| compound | method | energy from the start [eV] |
|---|---|---|
| BN: monolayer hexagonal BN with 1 Al and 4 C added, and 1 B removed, structure 362fb6 | PBEsol | -2.40 |
| Si: silicon with 1 B added and 3 Si removed, in charge state −1, structure 183dfd | PBEsol | -2.19 |
| GaN: GaN with 1 O added, and 1 Ga and 1 N removed, in charge state −1, structure 917f58 | PBEsol | -1.12 |
| Al2O3: α-Al2O3 with 1 N added and 3 O removed, in charge state +1, structure 2a9935 | PBEsol | 0.14 |
| Ru: the Ru(0001) surface with 1 C and 1 O added, structure 8f48d9 | r²SCAN | -1.34 |
| HfO2: monoclinic HfO2 with 1 Ag, 2 N and 1 H added, and 3 O removed, structure 8f030b | PBEsol | -0.32 |
| ZrO2: monoclinic ZrO2 with 2 Cl and 1 F added, and 2 O removed, in charge state +1, structure 95081c | r²SCAN | -0.64 |
| Cu: the Cu(111) surface with 1 Cl, 2 Cu and 1 S added, structure fe64d2 | PBEsol | -0.12 |
| GaAs: GaAs with 2 N and 1 H added, and 2 As and 1 Ga removed, in charge state −2, structure 510fa2 | PBEsol | 3.59 |
| C: diamond with 1 C and 3 H added, in charge state +1, structure 3a9d4b | PBEsol | -1.57 |
| TiN: the TiN(001) surface with 2 Al added and 1 N removed, structure 6ca92e | r²SCAN | 0.24 |